r2SCAN gives trigonal Al2Co4O9(01-13) surface (No. 165) (spin polarisation off) (remark: may be polar) a γ_surf of 2.21 J m⁻². r2SCAN+rVV10 gives cubic CuSb2(331) surface (No. 225) a γ_surf of 0.38 J m⁻². r2SCAN predicts that the (11-1) surface of HfTiO4 (P21) has a γ_surf of 1.09 J m⁻². r2SCAN+rVV10 gives orthorhombic As8BeCd2Zn(113) surface (No. 21) (remark: may be polar) a γ_surf of 0.68 J m⁻².